When SnGeSi₂O₈ [P2/m] ((001) biaxial strain, ε∥ = +2.4%, ε⊥ = 0) is calculated with rigid-ion Morse (force field), the E_strain is 20.74 meV/atom and the average in-plane stress (tensile positive) is 13.87 GPa.